Co3Fe2Ni3 (Pmmm) | DFT-PBEsol | lattice constant a: 3.470 Å | lattice constant b: 3.484 Å | lattice constant c: 7.011 Å | density: 9.102 g/cm³ | mean distance to the nearest neighbour: 2.458 Å
CdPbZn2 (F-43m) | LAK (remark: doubtful) | density of states within about 0.2 eV of the Fermi level: 0.419 states/eV per atom
ZrHfO4 (P21/c) | DFT-r2SCAN | formation energy: -3.72 eV per atom
AlAsO4 (aluminium arsenate) (P-421m) | DFT-PBEsol | electron effective mass: 0.34 electron masses